Crystal	Space group	Case	Functional	Remark	Result	expt.
SnHf2S6	-	Sn_{S}× (next to 2 Hf and 1 Sn) in a sheet, 27-atom cell	r2SCAN	-	thickness t measured between outermost atomic centres 3.975 Å; mean outward NN displacement Δr around the defect 0.150 Å; max. displacement of host atoms 0.517 Å	-
wurtzite CdSe	-	(10-10) face, 7.6 Å film	WC	doubtful: it includes the strain energy of another functional's geometry	surface energy 0.3 J/m^2	-
chalcopyrite LiGaTe2	I-42d	-	PET-MAD-S 1.6 (machine-learned potential)	-	V/N 30 Å³/atom	-
AlB2	P6/mmm	Fe substituting for Al, 1 in 8	PBE	-	N(E) within ~0.4 eV of EF 0.180 states/eV per atom	-
InAlScYN4	Pmm2, #25	-	PBE	-	maximum phonon frequency at Γ (simulation cell) 623.4 cm^-1; hole effective mass (harmonic mean over directions) 0.631 m0	-
AuTl2	I4/mcm	-	PBE+D3(BJ)	doubtful: it includes the strain energy of another functional's geometry	formation energy per atom 0.0 eV atom⁻¹	-
Mg4Sb2O	I4/mmm, #139	-	r2SCAN	doubtful: it includes the strain energy of another functional's geometry	formation energy per atom -1.1 eV atom⁻¹	-
CuIrRbCs3C4	P3m1, #156	-	PBE	doubtful: it includes the strain energy of another functional's geometry	formation energy per atom 0.1 eV atom⁻¹	-
GeSi2N4	P21/m, #11	(010) face, 7.4 Å film	HSE06@PBE	-	calculated Eg 2.3 eV	-
ordered Ta0.5Nb0.5C	R-3m, #166	V_{C}×, 28-atom cell, from the pure elements	r²SCAN+SOC	doubtful: it includes the strain energy of another functional's geometry	formation energy 0.5 eV	-
Zn2CdMgTe4	P-4m2, #115	V_{Mg}×, 32-atom cell, from the pure elements	PET-OMat-S (machine-learned potential)	-	formation energy 3.2 eV	-
ordered Si0.5Ge0.5	Cm, #8	-	PBE	-	calculated widest gap in the density of states around EF 0.486 eV; calculated gap between the highest occupied and lowest unoccupied levels 0.486 eV	Si0.5Ge0.5 (alloy, amorphous): optical gap = 1.43 eV (film, hydrogenated a-Si,Ge:H, about 50 at.% Ge, magnetron sputtered, Tauc plot)
Mg3Al3Cd	Cm	-	optB86b-vdW	-	N(E) within ~0.4 eV of EF 0.372 states/eV per atom	-
BiNaTe2	R3m, #160	(11-20) face, 7.9 Å film	r2SCAN	doubtful: it includes the strain energy of another functional's geometry	surface energy 0.2 J/m^2	-
Zr4CN3	Pm-3m, #221	-	PBE	doubtful: it includes the strain energy of another functional's geometry	excess enthalpy over a mechanical mixture of Fm-3m ZrN and Fm-3m ZrC -35.33 meV per atom	-
ordered Zr0.5Ti0.5S2	P21/m, #11	(010) face, 5.5 Å film	PBEsol	-	ionization potential (IP) 6.1 eV	-